r2SCAN meta-GGA run on NaCa3IrO6 [R-3c], (01-12) surface finished: surface energy γ = 1.17 J/m^2
an optimally tuned hybrid (PBE-based) run on Cu2ZnSiS4 [Pc] finished: tuned percentage of short-range HF exchange = 25.8 %, Wannier function spread (tuning orbital) = 3.83 Å²
the Bethe-Salpeter equation (on r2SCAN's bands) run on Ba3GeO4 [Pmn21] finished: lowest singlet exciton binding energy from the Bethe–Salpeter equation = 0.662 eV, singlet–triplet energy gap ΔE_ST = 795.1 meV, oscillator strength of the first bright exciton along its strongest polarization direction = 6.1 per nm³, total oscillator strength per unit volume of the lowest-energy bright exciton = 2.02 per nm³, offset above S_1 of the lowest singlet exciton that is not optically dark = 0.000 meV, energy spacing from the lowest singlet (S_1) to the first bright excitonic state = 0.000 meV
rev-vdW-DF2 run on Ba3ZnGa [Cmcm] finished: average volume per atom = 37.9 A^3/atom
r2SCAN meta-GGA run on Ca3AlN3 [#14], (100) facet finished: E_vac − E_VBM = 2.21 eV
r2SCAN meta-GGA run on Er2CuCd [#123] finished: average volume per atom = 22.3 A^3/atom
r2SCAN meta-GGA run on Zr9Mo4Co [#194], (10-10) facet, spin polarisation off finished: surface energy γ = 2.03 J/m^2
r2SCAN+rVV10 run on Ga2SiTe [#122] finished: highest AO figure of merit for longitudinal acoustic waves = 39.40 10⁻¹⁵ s³/kg, maximum Brillouin figure of merit n⁷p²/(ρv) = 184 10⁻⁹ m² s/kg, mean refractive index change per unit pressure = -15.98 10⁻³ per GPa, maximum stress-optic coefficient = 33.61 per TPa
a calculation of effective masses (r2SCAN on HSE06's structure, without spin-orbit coupling) run on rutile-type zirconium dioxide finished: energy separation between the highest and second-highest valence bands at the VBM k-point = 0.55 eV
phonons at Γ and the response to a field (r2SCAN+rVV10) run on Cd2SiS4 [#82], temperature: 600, bands: hse06, carriers: holes, doping: 19 finished: static dielectric constant ε_s (AMSET input) = 8.8, effective polar-optical-phonon (POP) energy = 31 meV
r2SCANh run on Sr3Al2As4 [#15] finished: theoretical band-gap energy = 1.97 eV
r2SCAN meta-GGA run on double perovskite Dy2NiRuO6 (remark: 4f moments left out) finished: maximum on-site magnetic moment = 1.57 μ_B, μ_0M_s = 0.00 T, energy gain of the FM state over the most stable alternative spin configuration = -44 meV per magnetic atom